formula	space group	system	method	remark	result
In8P3Sb5	Cm	Cm order with 54% unlike pairs	DFT (r2SCAN)	-	average volume per atom 31 Å³ per atom
Ir3RhCo6	P3m1	-	hybrid DFT (HSE06)	doubtful: the cell isn't fully relaxed	near-Fermi-level density of states (DOS, window half-width ≈ 0.2 eV) 0.400 states/eV per atom; spin polarisation near the Fermi level -13.35 %; maximum site-projected spin moment 2.314 Bohr magnetons
Al3 As3 Ga5 N5	Pm, No. 6	-	PET-OMat-S (machine-learned potential)	-	average volume per atom 16 Å³ per atom
Cu1 In1 O6 Sn2	R3, No. 146	uniaxial strain ∥ [0001]: -4.5%, transverse dimensions constant	DFT-PBEsol	-	near-Fermi-level density of states (DOS, window half-width ≈ 0.2 eV) 0.719 states/eV per atom; energy relative to the unstrained structure 12.26 meV per atom; uniaxial tensile stress (negative in compression) -6.706 GPa
C1 Gd2	R-3m, No. 166	-	hybrid DFT (HSE06)	-	S-wave velocity of the polycrystalline material 1.906 km s⁻¹; Debye characteristic temperature from elastic data 219.1 K
Al1 In1 Lu1 Zr1	P4mm, No. 99	constrained to the HfZrInAl lattice	hybrid DFT (HSE06)	-	calculated energy band gap 0.0 eV
Fe1 Mn2 Si2	Immm, No. 71	constrained to the FeTi2Si2 lattice	TM	-	near-Fermi-level density of states (DOS, window half-width ≈ 0.2 eV) 0.581 states/eV per atom; spin polarisation near the Fermi level -19.43 %; maximum site-projected spin moment 3.126 Bohr magnetons
ordered Rb0.5Na0.5BiTi2O6	Amm2, No. 38	-	DFT (r2SCAN)	-	average volume per atom 13 Å³ per atom
Co7 Pd1	P-6m2, No. 187	-	TM	doubtful: it includes the strain energy of another functional's geometry	formation energy from the elements 0.0 eV/atom
Ge1 Si1 Ta1	P3_112, No. 151	-	r2SCAN+SOC	-	near-Fermi-level density of states (DOS, window half-width ≈ 0.2 eV) 0.324 states/eV per atom
ZrNbTi2Si4	Pmmm	-	r2SCAN+rVV10	-	near-Fermi-level density of states (DOS, window half-width ≈ 0.2 eV) 0.522 states/eV per atom
C12H8AgN5O3	C2, No. 5	-	r2SCAN+rVV10	-	calculated energy band gap 2.0 eV
Al4 Ir3 Pt1	P2/m, No. 10	-	DFT (LDA)	-	near-Fermi-level density of states (DOS, window half-width ≈ 0.2 eV) 0.349 states/eV per atom
Co1 Hf5 Os4	P4/mmm, No. 123	-3% biaxial strain parallel to (001)	AM05	doubtful	spin polarisation near the Fermi level 14.09 %
Ag1 Al1 Cu1 Pt1	Pmmm, No. 47	-	DFT (LDA)	-	lowest ω_opt(Γ) (< 0 if imaginary) 95.12 cm⁻¹
Pt3 Se2	R32, No. 155	-	hybrid DFT (HSE06)	-	formation energy from the elements -0.2 eV/atom
Au1 Ca1 Hg3	I4mm, No. 107	-	DFT-PBEsol	-	density ρ 11.69 g cm⁻³; average distance from each atom to its closest neighbor 2.853 angstrom; cell length a 4.219 angstrom; c 13.39 angstrom; d_avg (Hg site to first-shell neighbours) 2.935 angstrom
Ni2 Te1	P6_3/mmc, No. 194	-	MS2	-	near-Fermi-level density of states (DOS, window half-width ≈ 0.2 eV) 0.721 states/eV per atom
MgCd3S2Se2	R3m	+3% biaxial strain in the (0001) plane, other dimensions held	TPSSh	-	calculated energy band gap 1.0 eV
Au1 Ga1 Sc1	P-62m, No. 189	-	PET-OMAD-S (machine-learned potential)	-	lowest ω_opt(Γ) (< 0 if imaginary) 74.61 cm⁻¹
orthorhombic CrB	-	+3% shear, axes [001] and [100]	DFT (r2SCAN)	-	average distance from each atom to its closest neighbor 1.943 angstrom; distance from boron to the closest atom in its first coordination shell 1.769 angstrom; distance from B to its farthest first-shell neighbor 1.769 angstrom
Ga1 O1 Se1	P1, No. 1	-	MACE-MPA-0 (machine-learned potential)	doubtful	lowest ω_opt(Γ) (< 0 if imaginary) 50.09 cm⁻¹
Cu5 Ta1	P-62m, No. 189	uniaxial strain ε = +1% along [0001]	PET-MAD-S 1.6 (machine-learned potential)	-	average volume per atom 13 Å³ per atom
hexagonal WC	P-6m2, No. 187	uniaxial strain ∥ [11-20]: +3%, transverse dimensions constant	HSE12s	-	near-Fermi-level density of states (DOS, window half-width ≈ 0.2 eV) 0.097 states/eV per atom; energy relative to the unstrained structure 22.15 meV per atom; uniaxial tensile stress (negative in compression) 22.21 GPa